crystal & symmetry & theory & largest local moment [μ_B] & μ0M [T] & magnitude of the spin polarization at the Fermi level [%] & lowest energy among non-FM spin configurations, referenced to FM [meV per magnetic atom] \\
\hline
ZrNaSb & P4/nmm & r²SCAN & 0.16 & 0.05 & 7 & 4 \\